1. SmVO4 (space group I41/a): a search for surface states (r2SCAN) (remark: 4f levels left out) computed surface electronic gap from a semilocal exchange-correlation functional 3.23 eV
2. Bi3SbO7 (space group P-1): a search for surface states (r2SCAN) computed surface electronic gap from a semilocal exchange-correlation functional 2.93 eV
3. Cd2HgMgSe4 (space group I-42m): a search for surface states (r2SCAN+rVV10) (remark: may differ on a face or cut of like energy) computed surface electronic gap from a semilocal exchange-correlation functional 1.10 eV
4. La2Sn2O7 (space group Fd-3m): a search for surface states (r2SCAN) (remark: a learned potential puts a cut that couldn't be used 0.37 J/m² lower) computed surface electronic gap from a semilocal exchange-correlation functional 1.57 eV
5. Pt2Y5O12 (space group C2/m): a search for surface states (r2SCAN, from the crystal's gap and with no slab) (remark: with no slab calculated) computed surface electronic gap from a semilocal exchange-correlation functional 0.00 eV
6. PbZrO4 (space group I41/a): a search for surface states (r2SCAN) (remark: may differ on a face or cut of like energy) computed surface electronic gap from a semilocal exchange-correlation functional 1.82 eV
7. InAlO3 (space group P63/mmc): a search for surface states (r2SCAN) computed surface electronic gap from a semilocal exchange-correlation functional 1.88 eV
8. Sr2MgTeO6 (space group C2/m): a search for surface states (r2SCAN) (remark: may differ on a face or cut of like energy) computed surface electronic gap from a semilocal exchange-correlation functional 3.09 eV
9. BaZnO2 (barium zincate) (space group P3121): a search for surface states (r2SCAN) (remark: may differ on a face or cut of like energy) computed surface electronic gap from a semilocal exchange-correlation functional 2.30 eV
10. ordered Ga0.75Al0.25N (space group Pm): a search for surface states (r2SCAN) (remark: may differ on a face or cut of like energy) computed surface electronic gap from a semilocal exchange-correlation functional 2.41 eV
11. AlCdSbTe (space group R3m): a search for surface states (r2SCAN+rVV10) computed surface electronic gap from a semilocal exchange-correlation functional 1.43 eV
12. SnZnCu2Te2Se2 (space group C2): a search for surface states (r2SCAN, from the crystal's gap and with no slab) (remark: with no slab calculated) computed surface electronic gap from a semilocal exchange-correlation functional 0.00 eV
13. HfTe4 (space group P4/mcc): a search for surface states (r2SCAN, from the crystal's gap and with no slab) (remark: with no slab calculated) computed surface electronic gap from a semilocal exchange-correlation functional 0.00 eV
14. Cu2InAlSeS3 (space group P1): a search for surface states (r2SCAN) (remark: may differ on a face or cut of like energy) computed surface electronic gap from a semilocal exchange-correlation functional 1.05 eV
15. CuAu-I ordered In0.5Ga0.5As (space group P-4m2): a search for surface states (r2SCAN+rVV10) (remark: may differ on a face or cut of like energy) computed surface electronic gap from a semilocal exchange-correlation functional 0.35 eV
16. GaBaN (space group Cmcm): a search for surface states (r2SCAN, from the crystal's gap and with no slab) (remark: with no slab calculated) computed surface electronic gap from a semilocal exchange-correlation functional 0.00 eV